We ran PBEsol on HSE06 geometries on Cl on C's site next to a vacancy of C in 4H-SiC (P63mc) (4H polytype, charge +2, spin 1/2, on the quasi-cubic site of C and the quasi-cubic site of C, about C1 symmetry) and found that its N↑ − N↓ summed over all C atoms is 0.37 electrons, its N↑ − N↓ summed over all Cl atoms is 0.00 electrons and its N↑ − N↓ summed over all Si atoms is 0.63 electrons.